Task: estimate the CCSD(T)//ωB97X-D3(BJ) result for the gas-phase oxidative addition of H2S to Rh(CH2CHCH2)(CO)2 to form RhH(CH2CHCH2)(SH)(CO)2 (remark: the same calculation in ωB97M-V missed its lab check on activation energies; its basis overbinds saddles with such heavy atoms, so the barrier is probably too low).
Answer: enthalpy barrier at 298 K with respect to the free reactants on the singlet potential energy surface 54.6 kJ mol⁻¹

Task: estimate the PBE0-D3(BJ)//ωB97X-D3(BJ) result for the gas-phase formation of MoO2(SiCl3)I and HI from MoO2I2 and SiHCl3 by silylation (remark: not checked against measurements).
Answer: enthalpy barrier at 298 K with respect to the free reactants on the singlet potential energy surface 149.8 kJ mol⁻¹

Task: estimate the PW6B95-D3(BJ)//ωB97X-D3(BJ) result for the gas-phase ligand exchange SiH2(CH3)[N(CH3)2] + AlH3 ⟶ SiH3N(CH3)2 + AlH2(CH3) (remark: not checked against measurements).
Answer: enthalpy barrier at 298 K with respect to the free reactants on the singlet potential energy surface 42.3 kJ mol⁻¹

Task: estimate the ωB97M-V//ωB97X-D3(BJ) result for the gas-phase ligand exchange HfH3(CH3O) + AlH3 → HfH4 + AlH2(CH3O) (remark: not checked against measurements; the saddle lies below the separated products).
Answer: enthalpy barrier at 298 K with respect to the free reactants on the singlet potential energy surface -51.0 kJ mol⁻¹

Task: estimate the r2SCAN-D4//ωB97X-D3(BJ) result for the gas-phase oxygen transfer Mo(EtCp)2 + N2O → MoO(EtCp)2 + N2 (remark: the same calculation in ωB97M-V missed its lab check on activation energies; a far lower saddle may exist).
Answer: enthalpy barrier at 298 K with respect to the free reactants on the singlet potential energy surface -110.9 kJ mol⁻¹

Q: What does ωB97M-V//ωB97X-D3(BJ) give for the gas-phase oxidative addition of SiH2Cl2 to Mo(CH2CHCHCH2)2 to form Mo(CH2CHCHCH2)2(SiH2Cl)Cl (remark: this method missed its lab check on activation energies; a lower saddle may exist)?
A: The activation enthalpy ΔH‡ at 298 K for the triplet pathway from isolated reactants is -10.0 kJ mol⁻¹.

Task: estimate the r2SCAN-D4//ωB97X-D3(BJ) result for the gas-phase protolysis Ga(C2H5)3 + HBr → Ga(C2H5)2Br + C2H6 (remark: the same calculation in ωB97M-V missed its lab check on activation energies).
Answer: enthalpy barrier at 298 K with respect to the free reactants on the singlet potential energy surface -16.0 kJ mol⁻¹

Q: What does r2SCAN-D4//ωB97X-D3(BJ) give for the reaction of TaH2(CH3O)3 with H2 to form TaH3(CH3O)2 and CH3OH in the gas phase (remark: the same calculation in ωB97M-V missed its lab check on activation energies; the saddle lies below the separated products)?
A: The enthalpy barrier at 298 K with respect to the free reactants on the singlet potential energy surface is 107.0 kJ mol⁻¹.